First-principles data

Q: What does PET-OMat-S (machine-learned potential) give for the Ti-W-Mo-Co compound TiW2Mo3Co7 (R3m, No. 160)?
A: The Hill shear modulus is 104.6 GPa, the Hill Young's modulus E_H is 270.8 GPa, the elastic stiffness coefficient c11 is 386.9 GPa, the elastic stiffness coefficient c12 is 160.0 GPa, the elastic stiffness coefficient c13 is 124.6 GPa and the elastic stiffness coefficient c33 is 384.7 GPa.

Q: What does rev-vdW-DF2 give for Au2N2C2SO (Pm) (on the lattice of Ag2N2C2SO)?
A: The Hill shear modulus is 4.71 GPa, the Hill Young's modulus E_H is 13.01 GPa and the ν_VRH is 0.381.